Computed values

Compound & Space group & System & Theory & Remark & Result & experiment \\
\hline
LaYAl4 & F-43m, No. 216 & - & r2SCAN & - & bulk modulus B_0 75 GPa & - \\
Mg2SeS & Pmmn, No. 59 & lithium substitutional on magnesium (LiMg) & r2SCAN, against HSE06's band edges & - & dopant acceptor ionisation energy from the valence-band edge 0.26 eV; depth of the defect's deepest level from the nearer band edge 0.26 eV & - \\
Y4NiO7 & C2/m, No. 12 & - & r2SCAN & - & computed energy band gap 0.52 eV & - \\
Na6Ca(SO4)4 & P2_1/c, No. 14 & - & HSE06 & - & computed lowest direct bandgap 7.26 eV & - \\
SrIrIn2 & Cmcm, No. 63 & - & rev-vdW-DF2 & - & total magnetic moment per atom 0.00 Bohr magnetons per atom & - \\
CrFe2 & P-3m1, No. 164 & (21-31)-oriented surface & r2SCAN & - & surface energy σ 2.45 J/m^2 & - \\
Ba4Ga2O7 & P2_1/c, No. 14 & (001)-oriented surface & r2SCAN & may be polar & surface energy σ 0.82 J/m^2 & - \\
CuInSi2P4 & I-42m & (102) surface & r2SCAN+rVV10 & - & surface energy σ 0.98 J/m^2 & - \\
HgSe3 & C2 & - & r2SCAN+rVV10 & - & ΔE_f -0.09 eV atom⁻¹ & - \\
Tb2S3 & Pnma, No. 62 & - & the study of doping limits (r2SCAN, against HSE06's band edges) & - & Fermi-level limit for hole doping, measured upward from the top of the valence band 0.05 eV; n-type pinning energy below the CBM -1.22 eV & - \\
MgInAlAs2Te & Cc, No. 9 & - & r2SCAN+rVV10 & - & ρ_calc 4.44 g cm⁻³; atomisation energy per atom 3.40 eV atom⁻¹ & - \\
SrBi2O4 & C2/m & - & r2SCAN+rVV10 & - & ρ_calc 7.59 g cm⁻³; formation energy with respect to competing phases -23 meV atom⁻¹; atomisation energy per atom 4.51 eV atom⁻¹ & density = 7.392 g/cm³ (from XRD lattice parameters) \\
ZrRhGe & F-43m & (100) surface & r2SCAN & - & surface energy σ 1.51 J/m^2 & - \\
BaZrO2Te & P4mm & (110) surface & r2SCAN & may be polar & surface energy σ 1.48 J/m^2 & - \\
Sr7CuSn8O24 & P4mm, No. 99 & - & r2SCANh & - & ρ_calc 6.33 g cm⁻³; formation energy with respect to competing phases 41 meV atom⁻¹ & - \\
Ti2MnCo & Fm-3m, No. 225 & - & r2SCAN & - & atomic volume 12.9 Å3/atom & - \\